Computed values

Compound, Case, Functional, Remark, Result
single Li impurity in porous organosilicate glass (SiCOH) with methyl groups numbering two-thirds of the Si atoms, "0 charge state, average over supercells", DD-PBE0 on r²SCAN geometries, not checked against measurements; the glass is a bond-switching model, E_m for migration 10 Å away from the lowest-energy site 0.52 eV
"H-terminated Si₀.₅Ge₀.₅(001)-(2×1) apart from the reaction site, pseudomorphically strained to Si (−2.0%)", "reaction SiHCl3(g) → SiHCl2* + Cl* (dissociative adsorption; SiHCl2 goes to the Ge atom and Cl to the Si atom) at the two atoms of one dimer (bare Si and bare Ge), 2.36 nm² slab cell", HSE06-D3(BJ)//r²SCAN+rVV10, not checked against measurements; one random arrangement of the alloy, "E_ads before reaction (negative = bound) -0.64 eV; reaction energy with the separated reactants as the zero of energy, to the product -2.37 eV"
Pt(111) with a terrace Cl coverage of 3.7 nm⁻², "etch step *PtCl3 + *Cl → PtCl4(g) (the Pt is an adatom, and takes Cl from the terrace), lateral cell area of 1.07 nm²", RPBE//r²SCAN+rVV10, not checked against measurements; its electronic state is in doubt, "reaction energy with the products still adsorbed 0.30 eV; ΔE_reaction (product adsorbed, most stable form found) 0.21 eV"
gaseous Mo(C2H5)Cl4, -, ωB97X-D3(BJ), -, dipole moment 3.54 D
the reaction SiHCl3* → SiHCl2* + Cl* on Si-terminated NbSi2(10-12), -, RPBE//rev-vdW-DF2, "the path may rise further; only an estimate, as no saddle converged", transition-state energy referenced to the vapor-phase reactant 0.49 eV
hcp-Ru STGB (112̄4)[11̄00] with Ta solute, "most stable solute configuration, Γ = 1/0.65 atoms/nm²", r²SCAN, -, solute-to-nearest-Ru distance for the Ta solute 2.74 angstrom; Ta solute charge from Bader analysis 1.37 e; tantalum solute atomic volume from Voronoi analysis 16.0 Å3
"CF₄/Co(0001), clean surface", 1.19 intact molecules per nm², vdW-DF2, the same calculation in r2SCAN+rVV10 missed its lab check, adsorption energy E_ads (negative = exothermic) -0.16 eV
"surface reaction SiI(ads) → I(ads) + Si(ads) on Si-terminated t-WSi₂(112), t = tetragonal", -, harmonic transition-state theory on RPBE//rev-vdW-DF2, -, "log10 of the forward rate coefficient in s⁻¹ at 200 °C 11.3; log10 of the forward rate coefficient in s⁻¹ at 300 °C 11.5; log10 of the forward rate coefficient in s⁻¹ at 400 °C 11.6; log10 of the site-normalized backward rate constant in s⁻¹ at unit coverages, 300 °C 6.2"